Crystal  Case  Method  Remark  Result
Si(100)(2×1) with two F atoms per dimer (one on each Si)  etch step (*Si)2(*SiF)SiF → the surface without it + SiF2(g) (SiF2 leaving, with its neighbour's F; doped with P; P in place of a subsurface Si, two bonds from the site), 1.18 nm² cell  r²SCAN+rVV10  for the first to leave a perfect terrace; for very heavy doping, and the dopant's effect is uncertain by about 0.1 eV  change in perpendicular dipole moment per cell from the starting surface to the end of the step (positive towards the vacuum, any evolved gas removed) 0.09 e Å
α-cristobalite SiO2(101) with 4.9 single silanols per nm²  etch step (*O)SiF3 + HCl(g) + H2O(g) → *OH + H2O(g) + SiClF3(g) (HCl breaking the last Si-O back bond, with H2O as the proton's relay; once the site has reacted with 2 HF), 1.63 nm² cell  r²SCAN+rVV10  -  change in perpendicular dipole moment per cell from the starting surface to the end of the step (positive towards the vacuum, any evolved gas removed) -0.15 e Å
(100)-oriented Si₀.₅Ge₀.₅ with a 2×1 surface whose dimer atoms each carry one H  etch step Cl2(g) → Cl (on a further Ge) + Cl (on a further Si), with the surface's Si-Ge parted (the first reaction of Cl2 near the Ge-Si back bond of (*Ge)(*Si)(*SiH)GeH), at a site with one Ge that starts bonded to H at 1.54, Si at 2.40, Si at 2.46 and Ge at 2.44 Å, 1.22 nm² cell  r²SCAN+rVV10  one random arrangement of the alloy  change in outward dipole moment per cell from the initial surface to the transition state -0.57 e Å; Hirshfeld charge at the saddle point on the Ge atom taking part in the reaction 0.05 e; outward supercell dipole with surface-bound products minus that of the starting surface -0.27 e Å